Calculated properties

gallium dangling bond back-bonded to three nitrogen atoms near the interface of SiO₂ on polar Al₀.₂₅Ga₀.₇₅N faces, 0.6 Å into the Al0.25Ga0.75N from interface 1, the metal face, (0001), of Al0.25Ga0.75N against SiO2, total charge 0, reaction: among the atoms of Ga-H + H2O, a step that breaks Ga-H and O-H and forms Ga-O and H-H | r²SCAN (remark: one path at one site in one model; not checked against measurements) | reaction energy (final less initial state) 0.98 eV
regular arsenic-arsenic bond near the interface of Al₂O₃ with the arsenic-terminated (001) face of GaAs, 1.5 Å into the GaAs from interface 2, the lower As-terminated (001) face of GaAs against Al2O3, total charge 0, reaction: among the atoms of As-As + H2, a step that breaks As-As, As-H, As-H, O-Al and Al-H and forms As-H, As-H and As-H | HSE06 (remark: one path at one site in one model; an end point may not be fully relaxed; not checked against measurements) | reaction energy (final less initial state) -0.30 eV
regular zirconium-oxygen bond near the interface of amorphous ZrO₂ on amorphous Al₂O₃, 1.3 Å into the amorphous ZrO2 from interface 1, total charge 0, reaction: Zr-O + H2 → Zr-H + H-O | HISS (remark: one path at one site in one model; an end point may not be fully relaxed; the path dips below its end; not checked against measurements) | reaction energy (final less initial state) -0.49 eV
a Si dangling bond (backed by three O) near the interface of SiO2 on Si(001), 3.1 Å into the amorphous SiO2 from interface 1, total charge 0, reaction: Si-Cl + H2O → Si-OH + HCl | HSE06 (remark: one path at one site in one model; the reactants have a lower arrangement; the products have a lower arrangement; not checked against measurements) | reaction energy (final less initial state) -0.55 eV
O-vacancy defect near the HfO₂(100) (orthorhombic)/SiO₂ (amorphous) interface, 5.0 Å into the amorphous SiO2 from interface 1, total charge 0, reaction: Si-Si + H2O → Si-OH + H-Si | r²SCAN (remark: one path at one site in one model; may include a change elsewhere in the stack; the products have a lower arrangement; the start differs between HSE06 and r2SCAN; not checked against measurements) | reaction energy (final less initial state) -1.26 eV
C dangling bond back-bonded to three Si atoms near the interface of SiO₂ on the polar (0001) and (000-1) faces of 4H-SiC, 0.8 Å into the 4H-SiC from interface 2, the C face, (000-1), of 4H-SiC against SiO2, total charge 0, reaction: C-F → bare C + F in a nearby bond | HSE06 (remark: one path at one site in one model; the products have a lower arrangement; not checked against measurements) | reaction energy (final less initial state) 4.49 eV
regular O atom near the interface of SiO2 on Si0.5Ge0.5(001) strained to Si, 0.5 Å into the amorphous SiO2 from interface 2, total charge +1, reaction: H in a bond of the channel → H on the interface's O | HISS (remark: one path at one site in one model; not checked against measurements) | reaction energy (final less initial state) 0.29 eV
gallium dangling bond back-bonded to three nitrogen atoms near the interface of SiO₂ on polar GaN faces, 0.7 Å into the GaN from interface 1, the Ga face, (0001), of GaN against SiO2, total charge 0, reaction: among the atoms of Ga-Cl + H2O, a step that breaks Ga-O, Ga-O and Ga-Cl and forms Ga-Cl, Ga-O and Ga-O | r2SCAN+rVV10 (remark: one path at one site in one model; not checked against measurements) | reaction energy (final less initial state) -0.36 eV
regular Al–O bond, near-interface, Al₂O₃ on Ge(001), 0.9 Å into the amorphous Al2O3 from interface 1, the upper (001) face of Ge against Al2O3, total charge 0, reaction: Al-O + H2O → Al-OH + H-O | RPBE (remark: one path at one site in one model; an end point may not be fully relaxed; the end is hardly a minimum; the path dips below its start; not checked against measurements) | reaction energy (final less initial state) 0.70 eV